DFT results

- Σ5 (310)[001] symmetric tilt grain boundary in bcc Mo, pulled along its normal at 0 K with the lateral lattice held, 26-site bicrystal 3.2 Å across at its narrowest with boundaries 13 Å apart, 450 eV cutoff, strain counted from the clean bicrystal's length, tension positive: PBEsol axial stress at an applied strain of 14.25% 35.2 GPa
- B at an interstitial site in the Σ3(111)[1-10] symmetric tilt grain boundary of bcc W, one B atom per 0.17 nm² of boundary, pulled along its normal at 0 K with the lateral lattice held, 30-site bicrystal 4.5 Å across at its narrowest with boundaries 14 Å apart, strain counted from the clean bicrystal's length, tension positive: r2SCAN axial stress at an applied strain of 0% -6.6 GPa, axial stress at an applied strain of 3% 8.0 GPa, axial stress at an applied strain of 6% 19.3 GPa, axial stress at an applied strain of 9% 27.4 GPa, axial stress at an applied strain of 12% 33.4 GPa, axial stress at an applied strain of 15% 37.9 GPa